{"compound": "Al₅N₄P", "space_group": "I-4m2", "system": "neutral Nᵢ defect, relative to the pure elements, supercell of 50 atoms", "method": "r2SCAN", "defect formation enthalpy ΔH_f [eV]": -0.1}
{"compound": "GaPtV(1 1 0)", "space_group": "I4mm", "system": "3.9 Å thick", "method": "HSE06", "electronic DOS in a window of about ±0.2 eV centered on the Fermi energy [states/eV per atom]": 0.647}
{"compound": "C₂TeY₄", "space_group": "R-3m", "method": "PBEsol", "remark": "without LO-TO splitting", "highest phonon wavenumber at q = 0 (without LO–TO splitting) [1/cm]": 403}
{"compound": "ε-tungsten semicarbide", "system": "Cr_W defect, on 1 of 18 sublattice sites", "method": "PBEsol", "substitutional energy [eV]": 0.0}
{"compound": "As₄Sc₅Se", "space_group": "Immm", "system": "neutral Oᵢ defect, relative to the pure elements, supercell of 30 atoms", "method": "PBEsol", "defect formation enthalpy ΔH_f [eV]": -1.9}
{"compound": "chalcopyrite-type zinc tin antimonide", "system": "Re_Zn defect, on 1 of 8 sublattice sites", "method": "PBEsol", "substitutional energy [eV]": 2.9}
{"compound": "AgCdAlTe3", "space_group": "Cm", "system": "Ga substituting for Cd, 1 in 6", "method": "LDA", "remark": "doubtful", "total spin moment m_s of the cell [μ_B]": 0.000, "highest spin moment of any atom [μ_B]": 0.000}
{"compound": "NPtZr₃", "space_group": "Cmcm", "method": "HSE06", "remark": "doubtful: it includes the strain energy of another functional's geometry", "formation enthalpy [eV/atom]": -1.4}
{"compound": "ordered In₀.₂₅Al₀.₇₅P₀.₅Sb₀.₅(11-20)", "space_group": "R3m", "system": "10.5 Å thick", "method": "HSE06", "E_surf [J m⁻²]": 0.6}
{"compound": "Ag₂BaIn₄Rh(11-20)", "space_group": "R-3m", "system": "6.9 Å thick", "method": "HSE06", "calculated bandgap energy [eV]": 0.0}
{"compound": "CaNi₄O₈", "space_group": "R-3m", "system": "As_Ni defect (site 1 of 2), on 1 of 8 sublattice sites", "method": "BEEF-vdW", "total spin moment m_s of the cell [μ_B]": 4.962, "highest spin moment of any atom [μ_B]": 1.529}
{"compound": "Ag₂Rb₂S₂Se₂Zr", "space_group": "C2", "system": "Ta_Zr defect, on 1 of 4 sublattice sites", "method": "r2SCAN", "unit-cell parameter a [Å]": 6.168, "unit-cell parameter b [Å]": 13.85, "unit-cell parameter c [Å]": 6.110, "mean dopant-site bond length (CN = 4) [Å]": 2.399, "volume change per atom [%]": -0.459}
{"compound": "delafossite copper indium oxide", "space_group": "R-3m", "system": "Fe_In defect, on 1 of 7 sublattice sites", "method": "PBEsol", "total spin moment m_s of the cell [μ_B]": 5, "highest spin moment of any atom [μ_B]": 3.932}
{"compound": "PtRh₃Te₈", "space_group": "C2/m", "system": "neutral Rh_Te defect (site 1 of 3), relative to the pure elements, supercell of 36 atoms", "method": "PBEsol", "remark": "doubtful: the cell, or its vacuum, may be too small for this result", "defect formation enthalpy ΔH_f [eV]": 2.6}
{"compound": "PtTeSeS3", "space_group": "P-1", "method": "r2SCAN", "remark": "doubtful: it includes the strain energy of another functional's geometry", "alloy formation enthalpy from the C2/m parent compounds PtTeSe₄ and PtTeS₄ [meV per atom]": -1.715}
{"compound": "IrMg₃Y₃Zn₂", "space_group": "P31m", "system": "neutral Zn_Y defect, 27-atom supercell", "method": "PBEsol", "electronic DOS in a window of about ±0.4 eV centered on the Fermi energy [states/eV per atom]": 0.830}